First-principles data

| Crystal | Symmetry | Case | Functional | Remark | Result |
|---|---|---|---|---|---|
| Mg5TeSe4 | Immm, #71 | biaxially strained by -1% in the (100) plane | vdW-DF | doubtful | mean electron mass 0.28 m_e |
| PtCuF4 | Immm, #71 | - | r²SCAN | - | volume 13.2 Å³/atom |